* CsSnI₂Br perovskite [P4/mmm, #123], +1.5% [100] uniaxial strain, lateral dimensions fixed: DFT (PBEsol) nearest-neighbor distance averaged over all atoms 3.240 Å, shortest center-to-vertex distance in the Br coordination polyhedron 2.876 Å, largest Br–ligand distance in the first coordination shell 2.876 Å
* Mg2P2O7 [C2/m], on the lattice of Mg2As2O7: DFT (r2SCAN) nearest-neighbor distance averaged over all atoms 1.653 Å, avg. NN distance at the P site (4 neighbors) 1.550 Å
* Sb₂O₃ [Fdd2, #43], same cell size and shape as Au₂O₃: DFT (r2SCAN) nearest-neighbor distance averaged over all atoms 1.978 Å, avg. NN distance at the Sb site (4 neighbors) 2.140 Å
* GeBi₂Sb₂Se₇ [P3m1, #156], +1% equibiaxial strain in (0001), other strain components zero: rVV10 nearest-neighbor distance averaged over all atoms 2.909 Å, shortest center-to-vertex distance in the Sb coordination polyhedron 2.868 Å, largest Sb–ligand distance in the first coordination shell 3.090 Å
* La₂Y₂Sc₂O₉ [P3m1, #156], same cell size and shape as La₂Y₂Lu₂O₉: DFT (r2SCAN) nearest-neighbor distance averaged over all atoms 2.257 Å, avg. NN distance at the Sc site (4 neighbors) 2.149 Å
* Sn₂SSe₂Te [P3m1, #156], same cell size and shape as Mo₂SSe₂Te: PBE+D3(BJ) nearest-neighbor distance averaged over all atoms 2.695 Å, avg. NN distance at the Sn site (6 neighbors) 2.818 Å
* Ge, sheet: DFT (PBEsol) nearest-neighbor distance averaged over all atoms 2.339 Å, vertical height h between the lowest and highest atoms 0.000 Å, unit-cell edge length a 4.052 Å, avg. NN distance at the Ge site (3 neighbors) 2.339 Å
* FePd₂PtNi₄ [P4mm, #99], +2.25% [001] uniaxial strain, lateral dimensions fixed: DFT (PBE) nearest-neighbor distance averaged over all atoms 2.567 Å, shortest center-to-vertex distance in the Pt coordination polyhedron 2.604 Å, largest Pt–ligand distance in the first coordination shell 2.810 Å